DFT results

clean C54-TiSi2(001) slab, F atom (bonded to C, and to Ti of the surface) of intact adsorbed octafluorocyclobutane, at a coverage of 0.64/nm² by PBEsol ΔSCF on r²SCAN+rVV10 geometries (remark: not checked against measurements; the thin slab distorts; the surface is metastable, as it has a lower form; at best metastable, as a reacted form is lower) -> BE(F 1s) + Φ(adsorbate-free surface) − BE(F 1s, F bonded to C in C4F8 gas) -2.31 eV
rutile GeO2, Os at the Ge position (OsGe), charge +1, spin 3/2, about D2h symmetry, nucleus: Ge with 6 O at 1.85 to 1.90 Å, 3.47 Å from the atom with the most spin, mean of 4 alike by PBEsol on HSE06 geometries (remark: the ground state is unsure; not a gapped ground state in this method) -> CQ(⁷³Ge) 14.2 MHz, Voronoi spin population of the atom 0.004 electrons
hexagonal La2O3, Sb at the La position (SbLa), net spin moment: 1 μB for charge -1, 0 μB for charge -2, metastable defect configuration for charge -2 by HISS + one-dimensional multiphonon theory with HSE06 coupling (remark: one charge is never the lowest (negative U); such values missed their lab check badly, and real capture can be far faster) -> direct nonradiative multiphonon electron capture cross section at T = 300 K, initial charge state -1 4.4e-17 cm²
wurtzite GaN [No. 186], N–B complex (N_{i}–B_{Ga}), charge +3, Cs symmetry, local vibrational mode: the 6th highest of 13 by DFT (r2SCAN) (remark: may lie within the host's longitudinal optical band) -> change in harmonic wavenumber when the defect's boron-11 atom is replaced by boron-10 0.9 cm^-1, change in harmonic vibrational frequency upon ¹⁵N labeling of one ¹⁴N located 1.45 Å from the B of the defect -4.2 cm^-1
Al(CH3)3* → Al(CH3)2* + CH3* on Al3Ta(110) with Al termination and a CH3O precoverage of 8.6 per nm², surface cell area 1.4 nm² by RPBE//rev-vdW-DF2 (remark: the surface itself rearranges; the layer rearranges into a higher form than its reference, and a lower one may exist; an adsorbed state may be short-lived; the layer has a lower arrangement that the search missed; the saddle has no imaginary mode on a rigid slab; getting through the layer probably has a higher barrier) -> activation energy of the reverse reaction from the separately adsorbed products 3.05 eV
the reaction SiH3N(CH3)2* → N(CH3)2* + SiH3* on Si-terminated tetragonal MoSi2(112) precovered with 16.9 Si per nm², 1.24 nm² cell by rev-vdW-DF2 (remark: this method missed its lab check on clean surfaces' barriers; the layer has a lower arrangement that the search missed; the surface itself rearranges; the layer rearranges into a lower form than its reference) -> transition-state energy relative to the gas-phase reactant -0.73 eV, ETS(covered) − ETS(clean), both relative to the gas phase 0.11 eV
surface reaction NH(ads) → H(ads) + N(ads) on Si/Ti-terminated Ti5Si3(0001) by RPBE//rev-vdW-DF2 (remark: not checked against measurements; the program warned about an electronic state; an adsorbed atom has sunk below the surface) -> reaction energy relative to isolated adsorbed species, without coadsorbate interactions -2.40 eV
hydroxylated α-Al2O3(0001), with 15.3 bridging OH per nm², W atom (in Cl3W; bonded to 3 Cl, and to 3 O of the surface) of the adsorbed product of the step O-H* + O-WCl4* → (O)2WCl3* + HCl (earlier: WCl5 binds at O-H and loses Cl as HCl), coverage 0.73 per nm² by r²SCAN+rVV10 (remark: the product may have lower forms) -> d_min(W–Cl) 2.29 Å, maximum W–Cl bond length 2.46 Å, shortest W–O bond length to the surface 1.82 Å, longest W–O(surf) bond length 2.19 Å, z coordinate relative to the highest non-hydrogen atom of the slab without adsorbate 1.2 Å
V_Si near the SiO2/4H-SiC(1-100) interface, 4-fold C-coordinated site in 4H-SiC, 3.8 Å away from interface 2 by hybrid DFT (HSE06) (remark: one site in one model; the defect moves or rebonds away from this site; this method missed its lab check; includes rebonding) -> offset ΔQ of the potential energy minima in the configuration coordinate diagram, 0/-2 10.0 amu^½ Å
near-surface diffusion of atomic Cl into the Cu(100) slab, 1.7 Cl/nm², surface → subsurface (2.15–4.3 Å), most stable sites by RPBE on rescaled rev-vdW-DF2 geometries (remark: not checked against measurements; a lower route may have been missed; the saddle leads to a state with a displaced host atom) -> ZPE-uncorrected overall barrier 5.51 eV
alpha-quartz SiO2, P–C complex (PSi–CO), overall spin moment 2 μB when the defect charge is +1, 1 μB when it is 0 by HISS -> generalized coordinate change ΔQ, charge states +1/0 1.80 amu^½ Å, largest shift in atomic position between the relaxed +1 and 0 charge states 0.22 Å
B4 ZnO, Mg–Li complex (MgZn–LiZn), charge state 0, total spin 1/2, point group approx. Cs by r²SCAN on HSE06 geometries -> total spin population on the Li atoms 0.00 electrons, total spin population on the Mg atoms 0.00 electrons, total spin population on the O atoms 0.86 electrons, total spin population on the Zn atoms 0.14 electrons
pristine Ru(0001), band of the symmetric N-C stretch of CH3 bonded to N (one mode per cell) at the reacting site before the step NMe2* → NMe* + CH3* (earlier: NMe2 is adsorbed alone), cell area 1.0 nm² by DFT (PBEsol) (remark: such values missed their lab check in r2SCAN+rVV10) -> harmonic vibrational frequency 926 cm^-1
amorphous indium-gallium oxide (3:1 In:Ga), O atom (bonded to 2 In and 1 Ga; 3.53 Å from the defect) at an O vacancy (charge +2; the missing O was bonded to 4 In; nearest metals In at 2.2 Å, In at 2.4 Å, In at 2.7 Å, In at 2.7 Å and In at 3.3 Å) by LAK on r²SCAN geometries (remark: such values missed their lab check; a learned potential made the glass; includes a lasting rearrangement of the glass) -> nuclear quadrupole coupling constant C_Q of ¹⁷O 5.41 MHz
amorphous gallium-zinc oxide (1:1 Ga:Zn), Zn atom (bonded to 4 O; 3.70 Å from the defect) at an O vacancy (charge 0; the missing O was bonded to 2 Ga and 1 Zn; nearest metals Zn at 1.5 Å, Ga at 1.6 Å, Ga at 2.5 Å, Zn at 3.0 Å and Ga at 3.3 Å) by DFT (r2SCAN) (remark: not checked against measurements; a learned potential made the glass; with the core hole its sign may differ) -> Zn 1s binding energy shift in the initial-state approximation, relative to the Zn mean in the pristine film -0.32 eV, initial-state Zn 1s core-level binding energy shift relative to the same atom in the defect-free structure -0.26 eV
bare Ir(111), ordered monolayer of the amine C4H11N (R-NH2 → RNH2*, R = butyl), 5.24 molecules per nm², 1 per cell by BEEF-vdW on rev-vdW-DF2 geometries (remark: not checked against measurements; a thicker slab probably binds a little more strongly) -> energy of reaction per attached molecule starting from the unfunctionalised substrate and the gas (negative if downhill) -0.79 eV